Simulation summary

transition-state theory on optB88-vdW//r2SCAN+rVV10 run on amorphous HfO2 with 6.7 OH per nm² on which Mo(cht)(CO)3 has adsorbed as Mo(cht)(CO)2* with release of CO, reaction Mo(cht)(CO)2* + H2 → Mo(cht)(CO)2(H2) (which leaves the surface), 1.19 nm² cell, gas at 10 Pa (remark: not checked against measurements; a higher saddle may lie on the way; one patch of a glass that a learned potential made; the precursor's own reaction is doubtful; the reference surface relaxed to a lower form; the surface rearranged as it relaxed) finished: Arrhenius activation energy referenced to the adsorbed state at 250 °C = 0.77 eV, log k (base 10, k in s⁻¹) for the surface reaction from the adsorbed state at 250 °C = 4.3, log10 of the backward rate constant (s⁻¹) at 250 °C = 7.2, log10 of the probability of reaction per gas-surface collision at 250 °C = -8.7
transition-state theory on r2SCAN+rVV10 run on clean (100) surface of TiN, reaction [C7H6O]* + Ru(tmm)(CO)3 → [C7H6O]Ru(tmm)(CO)2* + CO (Ru(tmm)(CO)3 = tricarbonyl(trimethylenemethane)ruthenium) at a full inhibitor layer of benzaldehyde (bound by benzaldehyde → benzaldehyde*; 2.2 per nm²), less one molecule per cell,, 1.78 nm² cell, gas at 10 Pa (remark: not checked against measurements; from a constrained structure, not a true saddle; with estimated vibrations) finished: Arrhenius activation energy referenced to the adsorbed state at 250 °C = 1.55 eV, log10 of the prefactor of the reaction from the adsorbed state in s⁻¹ at 250 °C = 13.1, log k (base 10, k in s⁻¹) for the surface reaction from the adsorbed state at 250 °C = -1.8, log10 of the probability of reaction per gas-surface collision at 250 °C = -11.1
transition-state theory on HSE06-D3(BJ)//r2SCAN+rVV10 run on amorphous SiO2 with Si-bound CH3 groups at an areal density of 4.1 nm⁻², reaction Mo(PhEt)2 → Mo(PhEt)* + PhEt (Mo(PhEt)2 = bis(ethylbenzene)molybdenum), 1.45 nm² cell, gas at 10 Pa (remark: r2SCAN+rVV10 missed its lab check on sticking probabilities; a higher saddle may lie on the way; a lower path may exist; an unconfirmed saddle; from a constrained structure, not a true saddle; may include the release of crowding strain; one patch of a glass that a learned potential made; the slab may have a lower form) finished: Arrhenius activation energy referenced to the adsorbed state at 250 °C = 1.83 eV, log k (base 10, k in s⁻¹) for the surface reaction from the adsorbed state at 250 °C = -3.9, log10 of the probability of reaction per gas-surface collision at 250 °C = -20.0
transition-state theory on rev-vdW-DF2//r2SCAN+rVV10 run on clean Cu(111), reaction Ru(EtCp)2 → C14H17Ru* + H* (by C-H scission; Ru(EtCp)2 = bis(ethylcyclopentadienyl)ruthenium) at a full inhibitor layer of (dimethylamino)dimethyl(octyl)silane (bound by SiMe2(nOct)(NMe2) → SiC12H28N* + ½ H2; 1.3 per nm²), less one molecule per cell,, 1.48 nm² cell, gas at 10 Pa (remark: not checked against measurements; with estimated vibrations) finished: Arrhenius activation energy referenced to the adsorbed state at 250 °C = 1.41 eV, log k (base 10, k in s⁻¹) for the surface reaction from the adsorbed state at 250 °C = 0.3, log10 of the backward rate constant (s⁻¹) at 250 °C = 3.2, log10 of the probability of reaction per gas-surface collision at 250 °C = -7.5